Simulation summary

Within RPBE, Ga on Ge's site next to N on Ge's site in diamond-cubic Ge (Fd-3m) (at the measured lattice, charge 0, C3v symmetry, local vibrational mode: the 2nd highest of 2) is found to have an ω_harm (64-site cell, 1 k-point) of 404 cm⁻¹.

substitutional Sb on the Ti site 1.0 Å below the Si-terminated C49-TiSi₂(021) surface (axes a < c < b, Sb relaxes off the site) was studied in r2SCAN+rVV10 on rescaled rev-vdW-DF2 geometries (remark: the same calculation in rev-vdW-DF2 missed its lab check on pure metals; the real surface would probably be partly covered by its own adatoms; metastable, as the impurity lies lower away from the site; reference state: metastable, as a structure with a displaced host atom lies over 1 eV lower), where its segregation energy relative to the equivalent site 4.5 Å below the surface (negative if this site is favored) equals -3.55 eV.

A substitutional Sc impurity at the Ti site in anatase titanium(IV) oxide was studied in HSE06 hybrid DFT (remark: less sure for a partly filled d or f shell; the host's gap is unsure; not checked against measurements), where its transition level ε(+/-) measured from the VBM equals 0.97 eV and its transition level ε(+/-) measured down from the CBM equals 2.70 eV.

Within LAK with a full core hole on r2SCAN geometries, an O atom (neighbours Zn at 1.99 Å (which has 3 O), Zn at 2.01 Å (4 O), In at 2.14 Å (5 O), In at 2.19 Å (6 O); 3.48 Å from the defect) at an O vacancy (charge +2; the missing O was bonded to 2 In and 1 Zn; nearest metals In at 2.1 Å, Zn at 2.2 Å, In at 2.3 Å, Zn at 2.6 Å and Zn at 3.2 Å) in amorphous oxide of In and Zn in the atomic ratio 1:2 (1 eV broadening, energy scale calibrated to ZnO's measured peak) (remark: not checked against measurements; a learned potential made the glass) is found to have an oxygen K-edge photoabsorption cross section at peak 1 of 5 of 0.77 Mb, a peak absorption cross section at the oxygen K edge (2nd peak out of 5) of 0.91 Mb, an O K-edge absorption cross section at the 3rd of 5 peaks of 0.70 Mb, an O K-edge absorption cross section at the 4th of 5 peaks of 0.56 Mb and an O K-edge absorption cross section at the 5th of 5 peaks of 0.35 Mb.